Simulation summary

With LDA, we obtain for a film, in (100) orientation, of Ge₂MoSi₂W (around 8 Å in thickness, indices relative to the ordered structure's axes) a density of states N(E) averaged over approximately EF ± 0.2 eV of 0.667 states/eV per atom.
With PBEsol, we obtain for tetragonal In₄P₃Sb in I-42m a bulk modulus B of 59 GPa.